| Compound | Space group | Case | measured | Method | Theoretical Eg^dir [eV] |
|---|---|---|---|---|---|
| BaBi2O6 | C2/c | - | BaBi2O6 (P-31m): optical gap 1.93 eV (diffuse reflectance) | DFT-HSE06 | 2.464 |
| BaSrIn2Al2Te8 | P422 | - | - | r²SCAN0 | 2.642 |
| Bi3AsTe6 | R3m | - | - | rev-vdW-DF2 | 0.152 |
| C2H8FN4O4P | Cc | at 1.5 GPa | - | DSH | 9.221 |
| Cd2Be2SeTe3 | P3m1 | - | - | B1WC | 1.643 |
| CsNa2BiSe4 | I-42m | - | - | DFT-HSE06 | 1.813 |
| C30H18 | P21/c | at 4 GPa | - | PBE0-1/3 | 4.174 |
| C6H8N10O10 | P-1 | +0.8% biaxial strain in the (010) plane | - | B3PW91 | 3.977 |